| Compound | System | Method | Remark | Formation energy of the Si self-interstitial atom (SIA) [eV] |
|---|---|---|---|---|
| Si self-diffusion along the Σ11 (113)[1-10] symmetric tilt grain boundary in diamond-cubic Si | charge 0 | DD-PBE0 | not checked against measurements | 2.34 |